Computed values

- isolated B atom adsorbed on a bare, distorted cubic TaN(100) slab: rev-vdW-DF2 (remark: a lower site may have been missed; a soft, vacancy-free slab, unlike the real crystal) shortest distance to an Ta atom at the transition state of the lowest-barrier hop 2.19 angstrom, adatom z coordinate at the saddle point of the easiest hop, with the clean surface's topmost atom at z = 0 1.21 angstrom, Bader charge at the transition state of the lowest-barrier hop -0.44 e, magnitude of the adatom's Hirshfeld magnetic moment (spin only) at the easiest hop's transition state 0.00 μB